[r2SCAN+rVV10 with HSE06 band edges] P-31m Li2ZrF6(20-21) contacted by Fm-3m Ag(111) (remark: this method failed a lab check: a barrier's change between two metals on one substrate): φBn = 1.51 eV, φBp = 7.47 eV
[r2SCAN+rVV10 with HSE06 band edges] HfO2(101) (tetragonal zirconia structure) covered by Ta(110): φBn = 2.00 eV
[r2SCAN+rVV10 with HSE06 band edges] Imma Zn2SnO4(001) [spinel (100)] contacted by Pm-3m TiIr3(100) (remark: this method failed a lab check: a barrier's change between two metals on one substrate): φBn = 0.0221 eV, φBp = 2.79 eV
[r2SCAN+rVV10 with HSE06 band edges] Pm-3m YMg(100) on P63mc GaN(11-20) (remark: this method failed a lab check: a barrier's change between two metals on one substrate): φBn = 1.24 eV, φBp = 1.96 eV
[r2SCAN with HSE06 band edges] ZrGe2 on CdSe(0001) (remark: this method failed a lab check: a barrier's change between two contacts on one III–V crystal; this method failed a lab check: a barrier's change between two nitrides or other such compounds on Si or Ge): φBn = -0.624 eV, φBp = 2.04 eV
[r2SCAN+rVV10 with HSE06 band edges] Fddd TiSi2(001) on Fm-3m CaO(100) (remark: this method failed a lab check: a barrier's change between two metals on one substrate): φBn = 1.49 eV, φBp = 3.82 eV
[r2SCAN+rVV10 with HSE06 band edges] Pm-3m RbHgF3(110) contacted by Fm-3m Pt(110), lattice match 2 (remark: this method failed a lab check: a barrier's change between two metals on one substrate): φBn = 0.764 eV, φBp = 1.46 eV
[r2SCAN+rVV10 with HSE06 band edges] Cr(110) on ScPO4(100) (zircon structure): φBn = 2.05 eV
[r2SCAN+rVV10 with HSE06 band edges] Co(10-10)/1L MoSe2 (remark: this method failed a lab check: a barrier's change between two contacts, against spectra): φBn = 0.719 eV, φBp = 1.09 eV
[r2SCAN+rVV10 with HSE06 band edges] P-3m1 CaZn2As2(0001) contacted by Pnnm Zr2Se(010) (remark: this method failed a lab check: a barrier's change between two metals on one substrate): φBn = 0.512 eV, φBp = 0.701 eV
[r2SCAN+rVV10 with HSE06 band edges] F-43m ZnS(110) contacted by P-3m1 Ni2In3(0001) (remark: this method failed a lab check: a barrier's change between two metals on one substrate): φBn = 1.64 eV, φBp = 1.77 eV
[r2SCAN+rVV10 with HSE06 band edges] Cu(110)/1L PtSe2 (remark: this method failed a lab check: a barrier's change between two contacts, against spectra): φBn = 0.880 eV, φBp = 0.861 eV
[r2SCAN+rVV10 with HSE06 band edges] F-43m AlP(110) contacted by Pm-3m TbHg(110) (remark: this method failed a lab check: a barrier's change between two metals on one substrate; 4f levels left out): φBn = 0.442 eV, φBp = 1.82 eV
[r2SCAN+rVV10 with HSE06 band edges] R-3c LaAlO3(10-14) contacted by Im-3m Mo(110) (remark: this method failed a lab check: a barrier's change between two metals on one substrate): φBn = 1.23 eV, φBp = 4.01 eV
[r2SCAN+rVV10 with HSE06 band edges] F-43m AlSb(110) contacted by Fd-3m TiW(110) [bcc (110)] (remark: this method failed a lab check: a barrier's change between two metals on one substrate): φBn = 0.673 eV, φBp = 0.881 eV
[r2SCAN+rVV10 with HSE06 band edges] F-43m BeS(100) contacted by Fm-3m HfN(100) (remark: this method failed a lab check: a barrier's change between two metals on one substrate): φBn = 1.07 eV, φBp = 3.01 eV